Computed values

Within RPBE//r²SCAN+rVV10, the removal of one surface atom as SrCl2(g) on rearranged form of hydroxylated tetragonal SrTiO3(001), SrO-ended, with OH that bridge two Sr and lattice OH, after adsorbing 5.0 HCl per nm² (1.21 nm² cell) (remark: not checked against measurements; a rebuilt layer, which a real surface needn't reach; an upper bound) is found to have an E_rem, lowest value among the sites found, any ligands sourced from the surface of 2.54 eV. the gas-phase dissociation MnCp(CO)(PF3)⁺ → MnCp(PF3)⁺ + CO was studied in ωB97M-V//ωB97X-D3(BJ) (remark: not checked against measurements; a ground state's spin is unsure), where its fragmentation energy at 0 K equals 0.50 eV. A free-standing 1.8 nm thick (111) film of Ni (nickel) in Fm-3m, No. 225 (9 atomic layers thick, [1-21] transport direction, T = 300 K) was studied in RPBE on rescaled PBEsol geometries (remark: not checked against measurements), where its ballistic conductance per unit width at E − EF = -0.2 eV equals 34.2 G₀/nm, its ballistic conductance per unit width at E − EF = -0.1 eV equals 34.9 G₀/nm, its ballistic conductance per unit width at E − EF = +0.1 eV equals 35.9 G₀/nm and its ballistic conductance per unit width at E − EF = +0.2 eV equals 32.2 G₀/nm. The Ca–Zn complex (Ca_Al–Zn_Al) in wurtzite aluminum nitride (charge +1, spin 3/2, about Cs symmetry, nucleus: Al with 4 N at 1.86 to 1.89 Å, 3.97 Å from the atom with the most spin, mean of 2 alike) was studied in DD-PBE0 on HSE06 geometries (remark: a state with opposed spins is lower; the ground state is unsure), where its aluminum-27 nuclear quadrupole coupling eQV_zz/h equals -3.30 MHz and its ∫(ρ↑ − ρ↓) dV over the atom's Voronoi cell equals -0.002 electrons. the reaction Ru(cyclo[C(C(CH3)2)CHCHC(CH3)CHCH])(tmm)* → Ru(tmm)* + cyclo[C(C(CH3)2)CHCHC(CH3)CHCH]* on Ru(0001) (tmm: trimethylenemethane) was studied in harmonic transition-state theory on RPBE//rev-vdW-DF2 (remark: an adsorbate's ring lies on the surface, and has nearly left its metal), where its log₁₀ of the forward rate constant kf (s⁻¹) at 200 °C equals 1.4, its log₁₀ of the forward rate constant kf (s⁻¹) at 300 °C equals 3.3 and its log₁₀ of the forward rate constant kf (s⁻¹) at 400 °C equals 4.6. Within r²SCAN, a Ga atom (bonded to 4 O; 3.49 Å from the defect) at an O vacancy (charge 0; the missing O was bonded to 1 In, 2 Ga and 1 Zn; nearest metals Ga at 1.8 Å, In at 1.8 Å, Zn at 2.5 Å, Ga at 2.5 Å and Ga at 3.5 Å) in amorphous phase of In-Ga-Zn-O with 3:2:1 cation stoichiometry (remark: not checked against measurements; a learned potential made the glass; with the core hole its sign may differ) is found to have an initial-state gallium 1s core-electron binding energy minus its mean value in the film without defects of 0.33 eV and a defect-induced initial-state shift in the Ga 1s binding energy of the same atom of 0.20 eV. A Cl atom (bonded to Si of the surface) of reacted SiH2Cl2 (split into ClH2Si (on Si) and Cl (on Si)) on bare Si(111), with adatoms and rest atoms (2×2) (coverage 0.65 per nm²) was studied in PBEsol ΔSCF on r²SCAN+rVV10 geometries (remark: not checked against measurements; the real surface's full reconstruction is left out; other products may be lower), where its chemical shift ΔEb of the chlorine 2p3/2 binding energy relative to chlorine bonded to silicon in SiH2Cl2 vapour equals -2.71 eV. Within DD-PBE0 on HSE06 geometries, the Cl–N complex (Cl_C–N_C) in 4H-silicon carbide (4H polytype, charge -1, spin 1/2, on the hexagonal site of C and the hexagonal site of C, about C1 symmetry, nucleus: C with 4 Si at 1.88 to 1.89 Å, 4.42 Å from the atom with the most spin) is found to have an A_iso(¹³C) of 23.9 MHz, a b(¹³C) (where A∥ = a + 2b) of 1.43 MHz and a ∫(ρ↑ − ρ↓) dV over the atom's Voronoi cell of 0.016 electrons. HF-loaded (7.6 per nm²) GaN(0001) with 75 % F coverage relative to top-layer Ga (1.05 nm² supercell) was studied in r²SCAN+rVV10 (remark: a rebuilt layer, which a real surface needn't reach; from a provisional projection; the polar slab has an unscreened field), where its mean ICOHP of the intact N–Ga back bonds before modification, for surface N bonded to 1 H of the added atoms equals -5.91 eV and its avg. ICOHP (N–Ga back bonds, intact), after modification, surface N bound to 1 added H equals -5.59 eV. Within r²SCAN+rVV10, EtSH adsorbed on fluorinated bixbyite Y2O3(111), with 9.3 F per nm² (molecular adsorption, coverage 0.52 nm⁻²) (remark: one of several forms of this termination) is found to have a shortest S-Y bond length between adsorbate and surface of 2.98 Å and a largest adsorption-induced change in S-C bond length of 0.014 Å. F on O's site next to Si on Ge's site in rutile GeO2 in P42/mnm (charge +1) was studied in r²SCAN, where its Bader charge of one O atom 3.5 Å from the defect center equals -1.27 e and its average net Bader charge of 2 oxygen atoms at a distance of 4.6 Å from the defect centre equals -1.29 e. o-Hf0.5Zr0.5O2 (Pca2_1) anion-doped with Se on 1.56% of the anion sublattice (fully relaxed Hf16Zr16O63Se supercell, one special quasi-random structure) was studied in r²SCAN, where its one third of the trace of the static dielectric tensor at fixed strain equals 24.4, its long-axis (a) static dielectric constant, strain-clamped equals 21.7, its clamped static relative permittivity along b equals 26.3 and its static dielectric tensor component ε33 at fixed strain, with 3 along the polar axis c equals 25.2. monolayer α-In2Se3-type Ga2S2Se whose planes run S, Ga, Se, Ga, S from the bottom (lowest form kept from a search in a 1×2 cell, on the polar form's lattice, space group Pm) was studied in r²SCAN+rVV10 (remark: not checked against measurements; only roughly relaxed, and may have returned to the polar or another known form), where its total-energy difference E − E(polar) equals 51.00 meV per 5-atom cell, its magnitude of the potential step across it equals 1.09 V and its thickness from atomic positions (z_max − z_min) equals 6.95 Å. A C atom (bonded to 3 H, and to 2 Co of the surface) of intact adsorbed AlMe2Cl on adsorbate-free Co(0001) (θ = 1.19 nm⁻²) was studied in r²SCAN ΔSCF on r²SCAN+rVV10 geometries (remark: its lab check passed, but had no case like this; partly dissociated, with a bond stretched by over 18%; at best metastable, as a reacted form is lower), where its C 1s core-level binding energy (CLBE, Fermi-level reference, aligned to one measured peak) equals 283.97 eV. Within HISS, interstitial H near the interface of pseudomorphic Al0.5Ga0.5N on GaN(0001) (0.1 Å into the Al0.5Ga0.5N from interface 2, the N face, (000-1), of GaN against Al0.5Ga0.5N, bonded to 1 Ga + 1 N at charge +1, bonded to 2 Al + 1 Ga at charge -1) (remark: one site in one model; one charge is only metastable; the same calculation in HSE06 missed its lab check) is found to have a (+1/0) charge transition level above the VBM of GaN of 4.16 eV. Within r²SCAN+rVV10//rev-vdW-DF2, Ru(cyclo[CH2CHCHCHCHCH])(CO)3 adsorbed on Al/Ru-terminated RuAl(110) (remark: the same calculation in rev-vdW-DF2 missed its lab check; a ligand is bound by another atom than usual; the slab's lower magnetic state isn't used) is found to have a ΔE_form (ref. Ru(s), CH4(g), H2O(g), H2(g)) of 9.52 eV. Within B3LYP-D4/C-PCM, the aqueous-phase hydrolysis of the Si-N linkage by water in the Si(NH2)3-N(CH3)SiH3 cluster representing SiCN (extra explicit H2O: 3, medium: pure water, mechanism: associative) (remark: this method missed its lab check; ωB97M-V's Si-N barriers are far below those from measured etch rates) is found to have a rise in G at 25 °C evaluated between the same two points as the ωB97M-V barrier of 80.6 kJ/mol. HF-mediated Si–O bond scission in the SiO2 model cluster Si(OH)2F-OSiH3 in water (1 further explicit water, etchant at 1 mol/L, associative path) was studied in ωB97M-V/SMD//B3LYP-D4 (remark: this method missed its lab check; the change with temperature is unreliable), where its activation free energy at 80 °C (largest rise from the reactants or any earlier minimum) equals 67.2 kJ/mol and its log10 of the reaction rate per bond in 1/s from the Eyring equation at 80 °C with 1 M etchant equals 2.9. the aqueous cleavage of the Ga-O bond of Ga(OH)2(H2O)-OZn(OH)(H2O)2 (a cluster model of an oxide of In, Ga, Zn or Sn, such as IGZO or ITO) by acid hydrolysis with H3O⁺ (hydrolysis reaction, 3 additional explicit waters, etchant concentration 1 mol/L) was studied in PBE0-D3(BJ)/SMD//B3LYP-D4 (remark: this method missed its lab check; includes the metal's uptake of water; the metal may hold too few waters; forms with a further bridge, which can be much lower, were left out), where its TS ΔG relative to infinitely separated reactants, Ga-O bond formation, Ga-O bond cleavage and H transfer, 25 °C equals 21.2 kJ/mol. An O atom (bonded to 3 Ga and 1 Zn; to 2 Ga and 2 Zn without the defect; 3.26 Å from the defect) at interstitial H (charge -1; as a hydroxyl; nearest metals Ga at 2.3 Å, Ga at 2.4 Å, Ga at 2.4 Å, Zn at 2.7 Å and Ga at 3.1 Å) in amorphous oxide of Ga and Zn in the atomic ratio 5:1 was studied in HSE06 on r²SCAN geometries (remark: such values missed their lab check; a learned potential made the glass; metals trap two of the electrons; includes a lasting rearrangement of the glass), where its ¹⁷O NMR quadrupolar coupling parameter C_Q equals -3.80 MHz. A Ta atom (bonded to 5 N at 2.15 to 2.30 Å and 1 Al at 2.71 Å; in the electrode's outer plane) in a stack of TaN(001)/a-Al2O3/TaN(001) MIM structure was studied in r²SCAN ΔSCF (remark: atoms' shifts narrowly missed their lab check; one small model of the interface; the stack has a lower, rebuilt form), where its Ta 4f core-level shift relative to the free TaF5 molecule (solid BE from EF, molecular BE from E_vac) equals -12.03 eV and its XPS binding-energy shift of Ta 4f referenced to the average line in the electrode's interior equals -0.26 eV. an added boron atom in amorphous TiSi (in one cell, at the highest saddle of the easiest endless path, with nearby atoms Si 1.93, Si 2.01, Ti 2.27, Ti 2.38, Ti 2.42, Ti 2.58, Ti 2.85 Å away) was studied in r²SCAN (remark: a learned potential made the glass; no mode is imaginary here, as the unstable one also moves the host), where its lowest of the three B vibrational frequencies with host atoms fixed equals 277 cm-1, its middle of the three B normal-mode frequencies in a rigid host equals 435 cm-1 and its highest of the three normal-mode frequencies of boron in a rigid host equals 727 cm-1. Substitutional Cu on the Zn site (Cu_Zn) in MgZn3Se4 in P-43m, No. 215 (atomically ordered alloy, each species in equilibrium with its pure elemental phase) was studied in rev-vdW-DF2 with HSE06 band edges (remark: not checked against measurements), where its formation energy (EF = Eg/2) equals 1.47 eV and its ground-state defect charge for EF − EV = Eg/2 equals -1 e. Within PBEsol (partly with r²SCAN force constants) + T-matrix and Boltzmann transport, Cr on In's site in bixbyite In2O3 in Ia-3 (C2-symmetric In site, neutral, 3 unpaired electrons, 1e20 defects/cm³) (remark: the same calculation in r2SCAN missed its lab check; leaves out scattering by the defect's spin or reorientation; sensitive to a small gap between the defect's levels) is found to have a 200 K lattice thermal conductivity of 20.5 W/m·K, a 400 K lattice thermal conductivity of 8.90 W/m·K and a 600 K lattice thermal conductivity of 5.95 W/m·K. Within r²SCAN on r²SCAN+rVV10 geometries, a surface Si atom (bonded to 2 Si and 3 Ti, and to C of the adsorbate; 0.1 Å below the adsorbate-free surface's top heavy atom; one of 2 alike) beside intact adsorbed CF2 on bare TiSi2 (001) substrate (C54 phase) (θ = 0.64 nm⁻²) (remark: the thin slab distorts; the surface is metastable, as it has a lower form; at best metastable, as a reacted form is lower) is found to have a Bader atomic charge q(Si) in the electronic ground state of 0.10 e and a final-state Bader charge of Si, including the core-hole charge of -0.61 e. Al-doped polar orthorhombic Hf0.25Zr0.75O2 (Pca2₁) with Al on 12.5% of cation sites and charge-compensating vacancies on 3.12% of O sites (cell and ions relaxed to zero stress, single Zr21Hf7Al4O62 SQS cell, single-domain state, 1 along the long axis, 3 along P measured from the fluorite phase) was studied in r²SCAN+rVV10 (remark: not checked against measurements; a more distorted form of the stress-free polar phase is lower), where its C44 equals 76 GPa, its C55 equals 44 GPa and its C66 equals 84 GPa. Within r²SCAN, Ge on Si's site next to interstitial H in α-quartz SiO2 in P3221 (net spin 0 μB at charge +1 and 1 μB at charge 0) (remark: it has rearranged away from the named sites; one charge is never the lowest (negative U); from an extrapolated curve; such values missed their lab check) is found to have a Franck–Condon energy EFC in final charge state 0, from the ground-state geometry of initial charge state +1 of 3.42 eV. Within HSE06 on r²SCAN geometries, a recoiling Te atom in Sb2Te3 (antimony(III) telluride) (tetradymite-type (R-3m), 3-fold Sb coordination of the PKA, 140 atoms, 0 K, r2SCAN+rVV10 lattice constants, PKA direction [0.93 -1 0.07 0.06] in four-index hexagonal notation, 19° from the nearest PKA→neighbour bond vector, passing 1.0 Å from the Sb atom 2.8 Å along its path, one run with E_PKA = 18.8 eV) (remark: not checked against measurements) is found to have an excess potential energy ΔE_pot over the pristine lattice at the trajectory's highest-energy snapshot of 10.59 eV. a neighbouring Nb_W + P_Se defect pair in a free-standing 2H-WSe2 monolayer was studied in rev-vdW-DF2, where its charge state with the lowest formation energy at midgap EF equals -1 e. A Ga atom (with a share of the trapped electrons; neighbours O at 1.91, 1.92 and 1.95 Å; nearest metal In at 2.82 Å; 2.52 Å from the defect) at an O vacancy holding one H (charge -1; as H on metal; the missing O was bonded to 2 In, 1 Ga and 1 Zn; nearest metals Zn at 2.0 Å, In at 2.2 Å, In at 2.3 Å, Ga at 2.5 Å and Ga at 3.3 Å) in amorphous In-Ga-Zn oxide (In:Ga:Zn = 4:1:1) was studied in r²SCAN (remark: not checked against measurements; a learned potential made the glass; it may ionize in a larger cell; metals trap two of the electrons, and in HSE06 such forms are almost never as stable as charge +1; without the cell's charged background, about 0.2 eV higher per unit of positive charge; with the core hole its sign may differ), where its initial-state gallium 1s core-electron binding energy minus its mean value in the film without defects equals 0.03 eV and its defect-induced initial-state shift in the Ga 1s binding energy of the same atom equals 0.10 eV. MgAl2O4 (magnesium aluminate) in Fd-3m, No. 227 (spinel, uniaxial-stress tension along [100]) was studied in GGA-PBEsol, where its true axial stress σt under 1% tensile strain equals 1.59 GPa, its true axial stress σt under 2.5% tensile strain equals 4.06 GPa, its true axial stress σt under 5% tensile strain equals 8.29 GPa, its true axial stress σt under 7.5% tensile strain equals 12.5 GPa, its true axial stress σt under 10% tensile strain equals 16.2 GPa and its true axial stress σt under 12.5% tensile strain equals 19.4 GPa. An O atom (bonded to 3 In and 1 Ga; 3.36 Å from the defect) at an O vacancy holding one H (charge -1; as H on metal; the missing O was bonded to 2 In and 1 Ga; nearest metals Ga at 1.6 Å, In at 1.6 Å, In at 2.8 Å, Ga at 3.2 Å and Zn at 3.5 Å) in amorphous In-Ga-Zn oxide (In:Ga:Zn = 2:1:2) was studied in r²SCAN (remark: such values missed their lab check; a learned potential made the glass; it may ionize in a larger cell; metals trap two of the electrons, and in HSE06 such forms are almost never as stable as charge +1), where its ¹⁷O NMR quadrupolar coupling parameter C_Q equals 3.16 MHz and its quadrupolar asymmetry parameter ηQ equals 0.37.